DFT results

threefold-coordinated Ga atom with one dangling bond and three N neighbours, near the interface between Si₃N₄ and the polar faces of GaN, 0.6 Å into the GaN from interface 1, the Ga face, (0001), of GaN against Si3N4, total charge 0, reaction: Ga• + H2 → Ga-H + H by HSE06 hybrid DFT (remark: one path at one site in one model; a route with other bond changes is lower; the released atom ends up bonded, not free; an end point may not be fully relaxed; more than one step, with one saddle converged; not checked against measurements) -> reverse activation energy 0.29 eV
an N dangling bond (backed by two Si) near the interface of Si3N4 on Si(001), 4.1 Å into the amorphous Si3N4 from interface 2, total charge 0, reaction: N• + H2 → N-H + H by r2SCAN meta-GGA (remark: one path at one site in one model; the H2 is bound to the site; the released atom ends up bonded, not free; a doubtful saddle; no saddle lies above both ends; a carrier stays in the bands, so the reacting atoms have another charge; not checked against measurements) -> reverse activation energy 0.82 eV
O vacancy near the interface between amorphous Al₂O₃ and bixbyite In₂O₃(001), Al₂O₃ on top, 7.3 Å into the bixbyite In2O3 from interface 1, total charge 0, reaction: the O vacancy + H2 → 2 H on its cations by r2SCAN+rVV10 (remark: one path at one site in one model; an end point may not be fully relaxed; may include a change elsewhere in the stack; not checked against measurements) -> reverse activation energy 1.34 eV
normal Si-Si bond near the interface between Si(001) and SiO₂, 0.2 Å into the amorphous SiO2 from interface 2, total charge 0, reaction: Si-Si + HCl → Si-Cl + H-Si by r2SCAN+rVV10 (remark: one path at one site in one model; an end point may not be fully relaxed; more than one step, with one saddle converged; the path dips below its end; not checked against measurements) -> reverse activation energy 0.85 eV
a C dangling bond (backed by three Si) near the interface of Al2O3 on 4H-SiC(0001), 1.0 Å into the 4H-SiC from interface 2, the C face, (000-1), of 4H-SiC against Al2O3, total charge 0, reaction: among the atoms of C• + H2, a step that breaks C-H and Al-H and forms C-H, Al-H and Al-H by r2SCAN meta-GGA (remark: one path at one site in one model; a more direct path may be much lower; an end point may not be fully relaxed; more than one step, with one saddle converged; the same calculation in HSE06 missed its lab check) -> reverse activation energy 0.88 eV
O vacancy in the vicinity of the a-InGaZn₄O₇/a-HfO₂ interface, 1.8 Å into the amorphous HfO2 from interface 1, total charge 0, reaction: the O vacancy + H2 → 2 H on its cations by HSE06 hybrid DFT (remark: one path at one site in one model; may include a change elsewhere in the stack; not checked against measurements) -> reverse activation energy 1.67 eV
Br-covered Rh(111) (1.0 Br atoms per nm² on the terrace), etch step *RhBr2 + *Br → RhBr3(g) (the Rh is an adatom, and takes Br from the terrace), simulation cell with a 0.99 nm² cross-section parallel to the surface by rev-vdW-DF2//r2SCAN+rVV10 (remark: not checked against measurements; a higher saddle may lie on the way; its electronic state is in doubt; r2SCAN+rVV10's magnetism here may be an artefact; the product is barely a minimum) -> energy barrier of the back reaction from the adsorbed products 0.02 eV
Cl/Si(100)-(2×1) with Cl-Si-Si-Cl dimers, etch step (*Si)2(*SiCl)SiCl + NH3(g) → (*Si)2(*SiCl)Si(NH2) + HCl(g) (NH3 replacing Cl), computational cell spanning 1.18 nm² in the surface plane by r2SCAN+rVV10 (remark: this method missed its lab check on barriers; a higher saddle may lie on the way; the saddle covers only a later part of the step; the saddle covers only part of the step) -> energy barrier for the back reaction from the adsorbed product complex 0.19 eV
an O vacancy near the interface of amorphous HfO2 on amorphous In3GaZn2O8, 0.0 Å into the amorphous HfO2 from interface 2, total charge +1, reaction: H in the O vacancy → the vacancy + H on a nearby anion by r2SCAN meta-GGA (remark: one path at one site in one model; the products have a lower arrangement; not checked against measurements) -> reverse activation energy 0.13 eV
hydroxylated monoclinic HfO2(-111), with 2.3 terminal OH, 2.3 bridging OH and 2.3 H2O per nm², etch step *Hf + *OH + HF(g) + NH3(g) → *Hf-F + H2O(g) + NH3(g) (HF turning OH into H2O, with NH3 as the proton's relay), 1.31 nm² cell by ωB97M-V//r2SCAN+rVV10 (remark: not checked against measurements; a higher saddle may lie on the way; the product is barely a minimum; the saddle covers only a later part of the step; the saddle covers only part of the step) -> energy barrier of the back reaction from the adsorbed products 0.05 eV
an As dangling bond (backed by one As, one Ga and one In) near the interface of Al2O3 on As-terminated In0.5Ga0.5As(001), 1.4 Å into the In0.5Ga0.5As from interface 2, the lower As-terminated (001) face of In0.5Ga0.5As against Al2O3, total charge 0, reaction: among the atoms of As• + H2O, a step that breaks O-H and forms As-H by LC-ωPBE (remark: one path at one site in one model; a more direct path may be much lower; not checked against measurements) -> reverse activation energy 0.44 eV
near-interfacial nitrogen vacancy in the SiO₂/GaN(11̄00) system, 0.5 Å into the GaN from interface 1, total charge +1, reaction: the N vacancy + H2 → 2 H on its cations by HISS (remark: one path at one site in one model; may include a change elsewhere in the stack; not checked against measurements) -> reverse activation energy 1.73 eV
pristine Cu₂O(111) surface, ligand transfer O* + SOCl2 → O-SOCl* + Cl*, which hands Cl to a top Cu atom (originally bonded to 1 O), simulation cell with a 1.24 nm² cross-section parallel to the surface by RPBE//r2SCAN+rVV10 (remark: not checked against measurements; a higher saddle may lie on the way; a lower path may exist; the path was followed in a higher electronic state; the saddle covers only a later part of the step; the saddle covers only part of the step; the saddle may be that of another motion) -> reverse activation energy 0.95 eV
O vacancy in the vicinity of the a-InGaZnO₄/a-SiO₂ interface, 2.2 Å into the amorphous InGaZnO4 from interface 2, total charge +1, reaction: H in the O vacancy → the vacancy + H on a nearby anion by HSE06 hybrid DFT (remark: one path at one site in one model; the products have a lower arrangement; not checked against measurements) -> reverse activation energy 1.16 eV, ΔE = E_final − E_initial 0.13 eV
otherwise unpassivated Si(001)-(2×1) with Ge in the topmost layer, reaction BH* → B* + H* (decomposition of an adsorbed fragment; the group's H moves to a surface Ge atom that is two bonds from its site) bridging the two atoms of one dimer (Ge and Ge), cell cross-section 2.36 nm² parallel to the surface by rev-vdW-DF2//r2SCAN+rVV10 (remark: r2SCAN+rVV10 missed its lab check on barriers; other bonds change too) -> reverse activation energy 1.49 eV
hydroxylated α-cristobalite SiO₂(101) (4.9 OH/nm², single silanols), etch step (*O)SiF3 + MeOH(g) → *OH + SiF3(OCH3)(g) (MeOH breaking the last Si-O back bond; once the site has reacted with 2 HF), computational cell spanning 1.63 nm² in the surface plane by RPBE//r2SCAN+rVV10 (remark: r2SCAN+rVV10 missed its lab check on barriers; a higher saddle may lie on the way; the saddle covers only a later part of the step; the saddle covers only part of the step) -> energy barrier for the back reaction from the adsorbed product complex 1.68 eV